First-principles data

r²SCAN run on EuThN2 [R-3m, no. 166], (0001) face finished: barrier to splitting adsorbed H2 in r2SCAN = 0.13 eV, barrier to splitting gaseous H2 in r2SCAN = 0.03 eV, energy of H2's fragments side by side in r2SCAN = -1.49 eV, transition-state energy for splitting H2 in r2SCAN = -0.09 eV, adsorption energy of whole H2 in r2SCAN = -0.22 eV